First-principles data

Crystal  Case  Functional  VBM depth below vacuum [eV]
PtTe2  two-dimensional (2D) nanosheet  HSE06  5.0